Computed values

Crystal  Space group  Case  Functional  Result  measured
La2SbAs  R-3m  compare: mixture  PBEsol against the same mixture  energy in PBEsol above the mixture of its competing phases 13 meV per atom  -
Rh2CdO4  Fd-3m  -  r2SCAN  volume 12.2 Å³ per atom  -
Pt3Ge  P4/mbm  -  r2SCAN  magnetic moment 0.00 μB per atom  -
Cu3YS3  R-3  -  r2SCAN  density 5.10 g/cm³; energy above competing phases -3 meV/atom; cohesive energy 4.54 eV/atom  Cu3YS3 (trigonal, P-3): density = 4.7 g/cm³ (pycnometric)
BeCo6P4  P-6m2  -  r2SCAN  magnetic moment 0.23 μB per atom  -
MnCoSi2N4  C2  -  r2SCAN  magnetic moment 0.00 μB per atom  -
MnCs2Cl5  P4/mmm  transition: Néel  r2SCAN+U+rVV10 fit to orders  Curie-Weiss temperature by the fit to orders -182 K; magnon bandwidth by the fit to orders 23 meV; magnon speed by the fit to orders 17.9 km/s  -
CoLiNaS2  P3m1  -  HSE06  largest atomic moment 2.53 μB; magnetisation 0.00 T; lead of parallel spins over the best other order -34 meV per magnetic atom  -
HfYSbO6  P312  -  r2SCAN  bulk modulus 156 GPa  -
Mg3Fe2H14  P-4  no spin  r2SCAN  volume 7.5 Å³ per atom  -
strontium sulfate  I4_1/a  -  HSE06  calculated least direct gap 8.12 eV; density 3.94 g/cm³; energy above competing phases 47 meV/atom  SrSO4 (phase not stated): density = 3.96 g/cm³ (orthorhombic)
perovskite PrCoO3  Pnma  -  r2SCAN+U  density 7.47 g/cm³; energy above competing phases -35 meV/atom  density = 7.575 g/cm³ (perovskite, from unit-cell volume)